Calculated properties

Compound & Space group & Case & Functional & Remark & Result \\
\hline
interstitial H in amorphous In-Ga-Zn oxide (In:Ga:Zn = 2:3:1) & - & 174-atom sample no. 3 & HSE06 + transition-state theory with r²SCAN prefactors & a learned potential made the glass; the activation energy is too high, to judge by measurements & log10 diffusion coefficient (cm²/s) of the defect with charge +1 at T = 100 °C -16.4 \\
baddeleyite-type HfO₂ & - & N–vacancy defect pair (N(O)–V(O)), at O sites with 4 Hf neighbors (average 2.20 Å) and 3 Hf neighbors (average 2.08 Å), spin moment 1 μB in the +2 charge state and 0 μB in the +1 charge state, with the +2 charge state in a metastable structure & HSE06 hybrid DFT & one charge is never the lowest (negative U) & configuration coordinate displacement ΔQ for the +2/+1 transition 3.63 amu^½ Å; max. atomic displacement, +2/+1 0.15 Å \\
wurtzite ZnO & P63mc & Cu on Zn's site next to S on O's site, charge +1, spin 1, about Cs symmetry, nucleus: O with 4 Zn at 1.95 to 1.98 Å, 5.34 Å from the atom with the most spin, mean of 2 alike & r²SCAN on HSE06 geometries & another electronic state than HSE06's & electric quadrupole interaction constant eQV_zz/h of O-17 -0.58 MHz; site spin magnetisation (Voronoi-cell integration) 0.023 electrons \\
monoclinic ZrO₂ & P2₁/c & F–La defect pair (F(O)–La(Zr)), charge +1, spin 1/2, on the O site with 3 Zr at a mean 2.09 Å, about C1 symmetry, nucleus: Zr with 7 O at 2.03 to 2.47 Å, 2.06 Å from the atom with the most spin & HSE06 hybrid DFT & a lower, rearranged state exists; the isotropic part is numerically unsure by about 3 MHz; the isotropic part lacks core polarization & isotropic component of the ⁹¹Zr hyperfine tensor 15.2 MHz \\
wurtzite ZnO doped with Ce (4.17% of cation sites), charge-compensated by cation vacancies (4.17% of cation sites) & - & zero external stress, random alloy modelled by one Zn₄₄Ce₂O₄₈ SQS & r²SCAN+rVV10 & - & mean Bader charge on Zn atoms 1.29 e; mean Bader charge on Ce atoms 2.35 e; mean Bader charge on O atoms -1.28 e \\
HfZrO4 & Pc & Al on Zr's site next to Al on Zr's site, polar orthorhombic phase, Hf and Zr in alternate (001) planes, charge -1, spin 1/2, about C1 symmetry & PBEsol on HSE06 geometries & this charge is never the stable one & total spin population on the Al atoms -0.01 electrons; total spin population on the Hf atoms -0.01 electrons; total spin population on the O atoms 1.01 electrons; total spin population on the Zr atoms 0.00 electrons \\
In-Ga-Zn oxide (amorphous, 1:1:4 metal atomic ratio) & - & Zn atom (neighbours O at 1.90, 1.95, 2.02 and 2.41 Å; nearest metal Zn at 2.74 Å; 3.15 Å from the defect) at an O vacancy with one H 2.2 Å away (charge 0; as H on metal; the missing O was bonded to 4 Zn; the metals nearest to the vacant site are Zn at 1.5 Å, Zn at 2.3 Å, Zn at 2.9 Å, Zn at 3.1 Å and Zn at 3.2 Å) & LAK on r²SCAN geometries & a learned potential made the glass; it may ionize in a larger cell; this form is never the stable one in HSE06 & N_s↑ − N_s↓ in the atom's PAW sphere 0.006 electrons; p contribution to the atom's net spin in its projector augmented-wave (PAW) sphere 0.005 electrons; local d spin magnetization in the PAW sphere 0.014 electrons \\
reaction of H₂O₂ with InCl₂(H₂O)–OIn(OH)₂(H₂O) (model compound for In₂O₃) in water that cleaves the In–O linkage but not the reagent's O–O bond & - & 3 extra explicit H2O, [etchant] = 1 M, incoming ligand coordinates to the metal first & r²SCAN-D4/SMD//B3LYP-D4 & this method missed its lab check; the metal has fewer neighbors than in many solids, so may react far more easily than its film; the metal may hold too few waters; ωB97M-V's barriers on metals are below measured ones; forms with a further bridge, which can be much lower, were left out & overall free-energy barrier ΔG‡ (25 °C, largest climb from the reactants or any earlier minimum) 33.5 kJ mol⁻¹; log10 k (Eyring, per bond, k in s⁻¹, 25 °C, 1 M etchant) 6.9 \\
reaction Mo(C6H6)2(g) + 8/3 SiH3Cl(g) → MoSi2(s) + 2 C6H6(g) + 2/3 SiCl4(g) + 4 H2(g) & - & - & optB88-vdW//rev-vdW-DF2 & this method missed its lab check, putting depositions too far uphill & electronic energy of reaction -3.03 eV; ΔG at 200 °C with each gas at 1 bar -4.63 eV; ΔG at 300 °C with each gas at 1 bar -4.94 eV; ΔG at 400 °C with each gas at 1 bar -5.25 eV \\
SiO2 on Si(001) (model 3) & - & Si dangling bond (backed by three Si, a model of the Pb1 centre) near the interface, 1.0 Å into the Si from interface 1, total charge 0, reaction: Si-H → H in one of that atom's back bonds & r2SCAN meta-GGA & one path at one site in one model; only H's modes are counted, with one too many at the saddle; the same calculation in HSE06 missed its lab check & change in forward barrier height due to zero-point energy, for hydrogen -0.018 eV; zero-point energy of the transition state minus that of the reactant state, with deuterium -0.013 eV; zero-point contribution to the barrier of the back reaction with hydrogen -0.009 eV; ZPE(transition state) − ZPE(final state) for deuterium -0.006 eV; ΔE_ZPE (reaction, H) -0.009 eV; change in reaction energy due to zero-point energy, deuterated -0.006 eV \\
zinc-blende GaAs & F-43m & O on As's site next to Se on As's site, charge +1, spin 1/2, about Cs symmetry, nucleus: As with 4 Ga at 2.45 to 2.46 Å, 6.22 Å from the atom with the most spin, mean of 2 alike & DD-PBE0 on HSE06 geometries & this charge is never the stable one & site spin magnetisation (Voronoi-cell integration) 0.019 electrons \\
OH-terminated SiO₂(101) (α-cristobalite, single silanols, 4.9 OH nm⁻²) & - & etch step (*O)3Si(SH) + H2O(g) → (*O)2Si(OH)(SH) + *OH (H2O breaking the Si-O back bond), simulation cell of 1.63 nm² & HSE06-D3(BJ)//r²SCAN+rVV10 with a CCSD(T) cluster correction & not checked against measurements & reactant adsorption energy (negative if bound) -0.72 eV \\